DFT results

At the rVV10 level, a sheet of BiSbSeTe2 (space group R-3m) (1 layer) shows a m_e* of 0.09 m_0.
According to PBE0-1/3, GaHg2AgSe3S (space group Cm, no. 8) (remark: doubtful: it includes the strain energy of another functional's geometry) has a mixing enthalpy with respect to I-42m AgHg2GaSe4 and I-42m AgHg2GaS4 of 3.083 meV per atom.
At the PBEsol level, the neutral oxygen vacancy (VO) (site 1 of 2) in GaNi2GeO6 (space group R3, no. 146) (40-atom cell) shows a density of states within about 0.4 eV of the Fermi energy of 0.244 states/eV per atom, a near-E_F spin polarization of 46.00 %, a net spin magnetisation per cell of 11.45 Bohr magnetons and a largest atomic spin magnetic moment of 1.389 Bohr magnetons.
At the HSE06 level, the AlGa4N2P3 (11-20) surface (space group R3m, no. 160) (5.4 Å film) shows an ionization potential (IP) of 5.82 eV.